{"compound": "MoP", "space_group": "P-6m2", "system": "free-standing 0.65 nm thick (11-20) film, 4 atomic layers, with 5.6 H atoms/nm² adsorbed in an ordered layer on the top face", "method": "PBEsol on rescaled r2SCAN geometries", "remark": "functionals differ widely on its moments", "largest atomic magnetic moment [μB]": 0.12, "lowest atomic magnetic moment (negative if opposed to the largest) [μB]": 0.00, "net sum of the atomic magnetic moments (per 9-atom cell) [μB]": 0.16}